aluminum nitride, carbon replacing nitrogen adjacent to titanium replacing aluminum (CN–TiAl), net charge -1, electron spin 1/2, roughly Cs local symmetry | DD-PBE0 on HSE06 geometries | total net spin on aluminum atoms: 0.07 electrons | total net spin on carbon atoms: -0.02 electrons | total net spin on nitrogen atoms: 0.10 electrons | total net spin on titanium atoms: 0.85 electrons